Compound & Space group & System & Theory & Remark & Result & experiment \\
\hline
Sc$_{3}$PTe & P2$_{1}$/m & (010)-oriented surface, film thickness 7.8 Å & r2SCAN & - & work function φ 3.42 eV & - \\
PbCaSr$_{2}$Te$_{4}$ & P2/m & neutral Te vacancy defect (next to 1 Ca, 2 Pb and 3 Sr), pure-element reservoirs, 32-atom supercell & SevenNet-l3i5 (machine-learned potential) & - & E$_{f}$ 1.97 eV & - \\
ordered Hf$_{0.5}$Ti$_{0.5}$Cr$_{2}$ & F$\bar{4}$3m & neutral Cr-on-Hf antisite, 24-atom simulation cell & LDA & - & density of states within about 0.4 eV of the Fermi energy 0.843 states/eV per atom & - \\
BiMoF$_{6}$ & R$\bar{3}$ & - & HSE06 & - & largest atomic spin magnetic moment 2.015 μ_B & - \\
In$_{5}$YCa$_{4}$ & P4/mmm & - & LDA & doubtful: it includes the strain energy of another functional's geometry & E$_{form}$ -0.56 eV per atom & - \\
GaNa$_{4}$I$_{5}$ & C2/m & (100)-oriented surface, film thickness 13.1 Å & MS1 & - & theoretical lowest direct bandgap 3.370 eV & - \\
TiRb$_{2}$Br$_{6}$ & Fm$\bar{3}$m & neutral Rb vacancy defect, 36-atom simulation cell & r²SCAN+D3(BJ)-ATM & - & theoretical maximum bandgap in the neighbourhood of the Fermi energy 1.709 eV; theoretical energy separation between the highest filled and lowest empty states 0.000 eV & - \\
Gd2OS2 & P21/c & - & r2SCAN & - & largest atomic spin magnetic moment 6.926 μ_B & - \\
Mg$_{2}$SiO$_{4}$ & Fddd & (010)-oriented surface, film thickness 7.0 Å & PBEsol & - & electron affinity χ 3.78 eV & - \\
Zr4VIrGa2 & I4/mmm & - & PBEsol & - & theoretical E$_{g}$ 0.00 eV & - \\
Ti5Si3 & P63/mcm & Bi substituting for Ti (8-fold site), 1 in 30 & r2SCAN & - & cell length a 7.487 Å; lattice parameter c 5.143 Å; average bond length at the dopant site (8 nearest neighbors) 2.751 Å; relative change in volume per atom 1.751 % & - \\
TaYSrBaO$_{6}$ & I$\bar{4}$ & - & r2SCAN & doubtful & direction-averaged hole mass m$_{h}$ (harmonic mean) 3.105 m_e & - \\
lanthanum silver aluminum germanide (LaAgAl4Ge2) & R-3m, #166 & neutral antisite germanium on the aluminum sublattice (4-fold site), supercell of 32 atoms & rMS-RPBEl & - & density of states within about 0.4 eV of the Fermi energy 0.297 states/eV per atom & - \\
InZnHf$_{2}$ & - & (110) film, ~8 Å thick, outermost In replaced by Mg & LDA & - & work function φ 3.56 eV & - \\
ordered In$_{0.8}$Al$_{0.2}$Sb & I$\bar{4}$m2 & (100)-oriented surface, film thickness 4.6 Å & LDA & - & ionization energy 5.00 eV & - \\
AlCr$_{2}$ & P$\bar{3}$m1 & (10$\bar{1}$0)-oriented surface, film thickness 3.5 Å & r2SCAN & - & density of states within about 0.2 eV of the Fermi energy 0.830 states/eV per atom & - \\
InAgMgSe$_{3}$ & Cm & (010)-oriented surface, film thickness 8.5 Å & PBEsol & - & surface energy σ 0.35 J/m^2 & - \\
NiS$_{2}$ & P2$_{1}$/c & sheet, 4 monolayers & HISS & - & theoretical lowest direct bandgap 2.563 eV & - \\
ordered In$_{0.25}$Al$_{0.75}$As$_{0.75}$Sb$_{0.25}$ & P3m1 & (11$\bar{2}$0)-oriented surface, film thickness 6.2 Å & GAM & - & electron affinity χ 4.13 eV & - \\
stannite Cu2CdSnS4 & I-42m & - & r2SCAN & - & cell length a 5.584 Å; lattice parameter c 10.88 Å & a = 5.586 Å (298 K) \\
Ru$_{4}$YP$_{2}$ & P4$_{2}$/mnm & Os atom occupying a Ru lattice site, substituted fraction x = 1/16 & PBEsol & - & density of states within about 0.4 eV of the Fermi energy 0.748 states/eV per atom & - \\
Zn$_{2}$Cd$_{4}$S$_{3}$Te$_{3}$ & P3m1 & In atom occupying a Cd lattice site (site 2 of 4), substituted fraction x = 1/12 & HSE12 & - & theoretical maximum bandgap in the neighbourhood of the Fermi energy 0.547 eV; theoretical energy separation between the highest filled and lowest empty states 0.000 eV & - \\
Al & - & (001)-oriented surface, film thickness 12.0 Å & LDA & - & work function φ 4.39 eV & work function 4.41 eV (fcc, (001) face) \\
Pd$_{8}$Mn & I4/mmm & (100)-oriented surface, film thickness 8.2 Å & PBEsol & - & surface energy σ 2.04 J/m^2 & - \\
PtCs$_{2}$F$_{6}$ & P$\bar{3}$m1 & Sr atom occupying a Cs lattice site, 16.7% Sr substitution & r2SCAN & - & theoretical maximum bandgap in the neighbourhood of the Fermi energy 2.419 eV; theoretical energy separation between the highest filled and lowest empty states 0.142 eV & - \\
MoCo3Ni4 & I4/mmm & - & EAM (force field) & - & mean atomic volume 11.5 Å³/atom & - \\
MoV$_{2}$Ti & - & (110) film, thickness ≈ 9 Å & HSE06 & - & theoretical E$_{g}$ 0.00 eV & - \\
Ru$_{2}$Y$_{3}$Ge$_{4}$ & C2/m & - & N12 & - & theoretical E$_{g}$ 0.00 eV & - \\
LiNaTe & Pnma & (001)-oriented surface, film thickness 8.3 Å & HSE06 & - & ionization energy 4.43 eV & - \\
InZr$_{6}$Hf & P4/mmm & - & r2SCAN & - & cell length a 4.475 Å; lattice parameter c 9.128 Å & - \\
GaBaLiP$_{2}$ & C2/m & (100)-oriented surface, film thickness 5.4 Å & HSE06 & - & surface energy σ 0.91 J/m^2 & - \\
RbLuO2 & P63/mmc & neutral Cu interstitial, 32-atom cell & r2SCAN & - & maximum host-atom displacement 0.833 Å & - \\